First-principles data

MACE-MPA-0 (machine-learned potential) predicts that CaAl2C2 [#164] has a bulk modulus B_0 of 124 GPa.
SevenNet-0 (machine-learned potential) predicts that RbAlC2O6 [#148] has a bulk modulus B_0 of 46 GPa.
PET-OMat-S (machine-learned potential) predicts that Sc2InAlN4 [P2/m] has a bulk modulus B_0 of 194 GPa.
DFT-PBEsol predicts that HfSi2C3 [#25] has a bulk modulus B_0 of 189 GPa.
SevenNet-0 (machine-learned potential) predicts that Hf3FeRh2 [P4/mmm] (remark: doubtful: it relaxed to a cell whose proportions differ from the given one's by over 8%) has a bulk modulus B_0 of 161 GPa.
DFT-HSE06 predicts that SrCo2Pb2 [I4/mmm] has a bulk modulus B_0 of 67 GPa.
DFT-PBEsol gives Li2Al2SiGe [P-4m2] a bulk modulus B_0 of 63 GPa.
PET-OMat-S (machine-learned potential) gives NbV2Al3 [#12] a bulk modulus B_0 of 143 GPa.
MACE-MPA-0 (machine-learned potential) gives LaPdNi4 [#65] a bulk modulus B_0 of 117 GPa.
DFT-PBEsol predicts that Ti3VAl2C2 [#156] has a bulk modulus B_0 of 152 GPa.
DFT-PBEsol gives pyrite-type MgTe2 [Pa-3] a bulk modulus B_0 of 43 GPa.
DFT-PBEsol gives SrBa3S4 [Cmmm] a bulk modulus B_0 of 48 GPa.